Computed values

amorphous In-Ga-Zn oxide (In:Ga:Zn = 3:1:1), O atom (bonded to 4 In at 2.10 to 2.46 Å), defect-free, quenched sample 6 / HSE06 on r2SCAN geometries (remark: such values missed their lab check; a learned potential made the glass) / ¹⁷O quadrupole coupling constant (C_Q): 2.87 MHz
interstitial H near the interface of pseudomorphic Ge on Si(001), 0.0 Å into the Si from interface 1, bonded to 1 Ge + 1 Si at charge +1, bonded to 1 Si at charge -1 / HSE06 (remark: one site in one model; one charge is only metastable; this method missed its lab check) / Fermi energy relative to the Si VBM at which charge states 0 and -1 are equally stable: 0.63 eV / energy from the 0/-1 defect level up to the conduction band minimum of silicon: 0.50 eV
calcium and silicon co-doped AlN, hexagonal BN-like polymorph with planarity enforced, 16.7% and 16.7% of cation sites respectively, film constrained in plane to the (0001) net of the wurtzite phase, equibiaxial strain -1%, alloy modeled by one Al32Ca8Si8N48 SQS / r2SCAN+rVV10 / average Bader charge of Al: 2.49 e / average Bader charge of Ca: 1.41 e / average Bader charge of Si: 3.12 e / average Bader charge of N: -2.42 e
H/Mo(100) adlayer, H coverage of 15.1 atoms/nm² / BEEF-vdW on rescaled rev-vdW-DF2 geometries (remark: the same calculation in rev-vdW-DF2 missed its lab check on pure metals) / mean adsorption energy per adsorbed H atom w.r.t. ½ H2 in the gas phase, negative if exothermic: -0.46 eV